thorium digermanide (ThGe₂) (space group No. 65); r²SCAN; states at the Fermi level per eV per atom of its element (Th 6d): 0.28; states at the Fermi level per eV per atom of its element (Th 5f): 0.21; states at the Fermi level per eV per atom of its element (Ge 4s): 0.023; states at the Fermi level per eV per atom of its element (Ge 4p): 0.19
Sr2PdAu4Ge3 (space group P-4m2); r²SCAN; states at the Fermi level per eV per atom of its element (Sr 4d): 0.36; states at the Fermi level per eV per atom of its element (Pd 4d): 0.38; states at the Fermi level per eV per atom of its element (Au 5d): 0.14; states at the Fermi level per eV per atom of its element (Ge 4s): 0.055; states at the Fermi level per eV per atom of its element (Ge 4p): 0.64
Na₂CoMn₂S₆ (space group No. 12); r²SCAN; states at the Fermi level per eV per atom of its element (Co 3d): 0.21; states at the Fermi level per eV per atom of its element (Mn 3d): 0.50; states at the Fermi level per eV per atom of its element (S 3p): 0.30
YIrSi (space group No. 62); r²SCAN; states at the Fermi level per eV per atom of its element (Y 4d): 0.38; states at the Fermi level per eV per atom of its element (Ir 5d): 0.30; states at the Fermi level per eV per atom of its element (Si 3p): 0.21
Hf₂Pd₃Cu (space group No. 99); r²SCAN; states at the Fermi level per eV per atom of its element (Hf 5d): 0.43; states at the Fermi level per eV per atom of its element (Pd 4d): 0.085; states at the Fermi level per eV per atom of its element (Cu 3d): 0.029
Sr₂Mg₄SnGe₃ (space group No. 115); r²SCAN; states at the Fermi level per eV per atom of its element (Sr 4d): 0.10; states at the Fermi level per eV per atom of its element (Sn 5s): 0.028; states at the Fermi level per eV per atom of its element (Sn 5p): 0.34; states at the Fermi level per eV per atom of its element (Ge 4s): 0.017; states at the Fermi level per eV per atom of its element (Ge 4p): 0.35
RhAu₃Sn₆ (space group No. 14); r²SCAN; states at the Fermi level per eV per atom of its element (Rh 4d): 0.41; states at the Fermi level per eV per atom of its element (Au 5d): 0.089; states at the Fermi level per eV per atom of its element (Sn 5s): 0.071; states at the Fermi level per eV per atom of its element (Sn 5p): 0.40
Ba₂HgF₈ (space group No. 71); r²SCAN; states at the Fermi level per eV per atom of its element (Ba 5d): 0.013; states at the Fermi level per eV per atom of its element (Hg 5d): 1.29; states at the Fermi level per eV per atom of its element (F 2p): 0.60
HfPd14Cu (space group P4/mmm); r²SCAN; states at the Fermi level per eV per atom of its element (Hf 5d): 0.14; states at the Fermi level per eV per atom of its element (Pd 4d): 1.06; states at the Fermi level per eV per atom of its element (Cu 3d): 0.15
Ir₃Bi₂S₂ (space group No. 12); r²SCAN; states at the Fermi level per eV per atom of its element (Ir 5d): 0.42; states at the Fermi level per eV per atom of its element (Bi 6s): 0.014; states at the Fermi level per eV per atom of its element (Bi 6p): 0.27; states at the Fermi level per eV per atom of its element (S 3p): 0.16
AuSnIrSe₃ (space group No. 63); r²SCAN; states at the Fermi level per eV per atom of its element (Au 5d): 0.23; states at the Fermi level per eV per atom of its element (Sn 5s): 0.11; states at the Fermi level per eV per atom of its element (Sn 5p): 0.29; states at the Fermi level per eV per atom of its element (Ir 5d): 0.54; states at the Fermi level per eV per atom of its element (Se 4p): 0.39
Ca4CuAl3 (space group Pmm2); r²SCAN; states at the Fermi level per eV per atom of its element (Ca 3d): 0.43; states at the Fermi level per eV per atom of its element (Cu 3d): 0.091; states at the Fermi level per eV per atom of its element (Al 3p): 0.64
La₃ScSn₂ (space group No. 71); r²SCAN; states at the Fermi level per eV per atom of its element (La 5d): 0.75; states at the Fermi level per eV per atom of its element (La 4f): 0.084; states at the Fermi level per eV per atom of its element (Sc 3d): 0.99; states at the Fermi level per eV per atom of its element (Sn 5s): 0.009; states at the Fermi level per eV per atom of its element (Sn 5p): 0.17
HfZrNi₁₀ (space group No. 47); r²SCAN; states at the Fermi level per eV per atom of its element (Hf 5d): 0.47; states at the Fermi level per eV per atom of its element (Zr 4d): 0.56; states at the Fermi level per eV per atom of its element (Ni 3d): 0.74
SrLaSn₂ (space group No. 123); r²SCAN; states at the Fermi level per eV per atom of its element (Sr 4d): 0.27; states at the Fermi level per eV per atom of its element (La 5d): 0.66; states at the Fermi level per eV per atom of its element (La 4f): 0.12; states at the Fermi level per eV per atom of its element (Sn 5s): 0.040; states at the Fermi level per eV per atom of its element (Sn 5p): 0.46
Ca₆Mg₇ (space group No. 166); r²SCAN; states at the Fermi level per eV per atom of its element (Ca 3d): 0.80
K₂PdVSe₄ (space group No. 70); r2SCAN+rVV10; states at the Fermi level per eV per atom of its element (Pd 4d): 1.11; states at the Fermi level per eV per atom of its element (V 3d): 0.63; states at the Fermi level per eV per atom of its element (Se 4p): 0.60
Nd₂CoGe₂ (space group No. 12); r²SCAN; states at the Fermi level per eV per atom of its element (Nd 5d): 0.52; states at the Fermi level per eV per atom of its element (Co 3d): 0.82; states at the Fermi level per eV per atom of its element (Ge 4s): 0.016; states at the Fermi level per eV per atom of its element (Ge 4p): 0.20
La5Si2Bi (space group I4/mcm); r²SCAN; states at the Fermi level per eV per atom of its element (La 5d): 0.82; states at the Fermi level per eV per atom of its element (La 4f): 0.073; states at the Fermi level per eV per atom of its element (Si 3p): 0.15; states at the Fermi level per eV per atom of its element (Bi 6s): 0.020; states at the Fermi level per eV per atom of its element (Bi 6p): 0.12
La₅Bi₂Sb₂ (space group No. 64); r2SCAN+rVV10; states at the Fermi level per eV per atom of its element (La 5d): 1.29; states at the Fermi level per eV per atom of its element (La 4f): 0.10; states at the Fermi level per eV per atom of its element (Bi 6s): 0.008; states at the Fermi level per eV per atom of its element (Bi 6p): 0.11; states at the Fermi level per eV per atom of its element (Sb 5s): 0.010; states at the Fermi level per eV per atom of its element (Sb 5p): 0.12
YRh4Ga2Al (space group R-3m); r²SCAN; states at the Fermi level per eV per atom of its element (Y 4d): 0.21; states at the Fermi level per eV per atom of its element (Rh 4d): 0.25; states at the Fermi level per eV per atom of its element (Ga 4s): 0.020; states at the Fermi level per eV per atom of its element (Ga 4p): 0.22; states at the Fermi level per eV per atom of its element (Al 3p): 0.098
NiPdGaAl (space group No. 216); r²SCAN; states at the Fermi level per eV per atom of its element (Ni 3d): 0.50; states at the Fermi level per eV per atom of its element (Pd 4d): 0.21; states at the Fermi level per eV per atom of its element (Ga 4s): 0.060; states at the Fermi level per eV per atom of its element (Ga 4p): 0.28; states at the Fermi level per eV per atom of its element (Al 3p): 0.24
Mg₂ZrZn (space group No. 47); r²SCAN; states at the Fermi level per eV per atom of its element (Zr 4d): 1.28; states at the Fermi level per eV per atom of its element (Zn 3d): 0.010
YAl (space group No. 63); r²SCAN; states at the Fermi level per eV per atom of its element (Y 4d): 0.77; states at the Fermi level per eV per atom of its element (Al 3p): 0.23